Simulation summary

crystal & symmetry & case & method & remark & result \\
\hline
monoclinic HfO2 & P21/c & Ba on Hf's site next to Sr on Hf's site & HSE06 & the host may rearrange around Ba_Hf(0) & binding energy ((Ba_{Hf}–Sr_{Hf}) (q = -2) from Ba_{Hf} (q = 0) + Sr_{Hf} (q = -2), positive = bound) 0.85 eV \\
alpha-quartz SiO2 & P3221 & Mg on Si's site next to interstitial H & PBE0 & Mg_Si–H_i(-3) is lower with its parts further apart; the host may rearrange around Mg_Si–H_i(-3); Mg_Si–H_i(-3) may not be converged & binding energy ((Mg_{Si}–Hᵢ) (q = -3) from Mg_{Si} (q = -2) + Hᵢ (q = -1), positive = bound) -1.38 eV \\
β-Ga2O3 & C2/m & Be on Ga's site next to Be on Ga's site & PBE0 & the host may rearrange around Be_Ga–Be_Ga(+2) & binding energy ((Be_{Ga}–Be_{Ga}) (q = +2) from Be_{Ga} (q = +1) + Be_{Ga} (q = +1), positive = bound) 0.32 eV \\
ordered Hf₀.₅Zr₀.₅O₂ & Pc, #7 & Ga_{Hf}-Al_{Hf} pair, compositionally ordered alloy & HSE06 & the host may rearrange around Al_Hf–Ga_Hf(0); the host may rearrange around Al_Hf(+1); the host may rearrange around Ga_Hf(+1) & binding energy (Fermi level at the host's own trapped hole's level, positive = bound) 1.32 eV \\